First-principles data

- Nb2TiZrN4 (space group R3m), biaxially strained by +1% in the (0001) plane: r²SCAN DOS near EF (about ±0.2 eV) 0.390 states/eV per atom, ΔE vs. the undeformed cell 2.909 meV atom⁻¹, half-trace of the in-plane stress tensor (compression negative) 4.560 GPa